monoclinic HfO2 (P21/c), Y_{Hf} defect, charge 0, spin 1/2, about C1 symmetry by r2SCAN on HSE06 geometries (remark: a lower, rearranged state exists) => total spin population on the Hf atoms -0.05 electrons, total spin population on the O atoms 1.05 electrons, total spin population on the Y atoms -0.01 electrons
HfZrO4 (Pc), Ti on Hf's site, polar orthorhombic phase, Hf and Zr in alternate (001) planes, charge -2, spin 1, about C1 symmetry by HSE06 => total spin population on the Hf atoms 0.03 electrons, total spin population on the O atoms 0.25 electrons, total spin population on the Ti atoms 1.64 electrons, total spin population on the Zr atoms 0.09 electrons
hafnon (HfSiO4), V_{Hf} defect, charge -1, spin 1/2, about C1 symmetry by DD-PBE0 on HSE06 geometries (remark: this charge is never the stable one) => total spin population on the Hf atoms -0.01 electrons, total spin population on the O atoms 1.01 electrons, total spin population on the Si atoms -0.01 electrons